DFT results

[PBEsol] SnGe5N8 (Pm), +2.4% biaxial strain in the (001) plane: ΔE vs. the undeformed cell = 11.61 meV/atom, mean biaxial stress (tension positive) = 6.021 GPa